Computed values

Q: What does r2SCAN meta-GGA give for full-Heusler Ni₂MnSn?
A: The maximum local moment m_max is 3.84 Bohr magnetons, the spontaneous magnetization is 0.95 T, the absolute spin polarisation at the Fermi level is 22 % and the energy by which FM order is favored over the best competing order is 83 meV per magnetic atom.
Experiment gives Ni2MnSn (Fm-3m) a saturation magnetisation of 0.754 T (full Heusler, approximate value).

Q: What does r2SCAN+rVV10 give for ZrVO₄ in P2/c (remark: the magnetic order is undecided)?
A: The maximum local moment m_max is 0.76 Bohr magnetons, the spontaneous magnetization is 0.19 T and the energy by which FM order is favored over the best competing order is -1 meV per magnetic atom.

Task: estimate the r2SCAN meta-GGA result for Gd₄Ni₂Si₂Bi in Pnma.
Answer: maximum local moment m_max 7.20 Bohr magnetons, spontaneous magnetization 1.71 T, absolute spin polarisation at the Fermi level 86 % and energy by which FM order is favored over the best competing order 7 meV per magnetic atom

Q: What does r2SCAN meta-GGA give for Sr₈Y₃Cu₈Nb₄SiO₃₂ in P1?
A: The maximum local moment m_max is 0.43 Bohr magnetons, the spontaneous magnetization is 0.00 T and the absolute spin polarisation at the Fermi level is 50 %.